At the DFT-r2SCAN level, a (11-20)-oriented NaPSn surface (P6_3mc) (5.9 Å film) shows a calculated smallest direct gap of 1.295 eV.
According to DFT-PBEsol, the (100) surface of Zn5S4Te (I-4m2) (7.8 Å film) has a calculated smallest direct gap of 1.403 eV.
According to DFT-PBE, the (10-10) surface of wurtzite CdO (P63mc) (9.3 Å film) has a calculated smallest direct gap of 0.429 eV. In the lab, bulk CdO (Fm-3m) shows a smallest direct gap of 2.28 eV.
According to HSE06@PBE, a (010)-oriented AsGaIn2P2 surface (Imm2) (6.1 Å film) has a calculated smallest direct gap of 1.407 eV.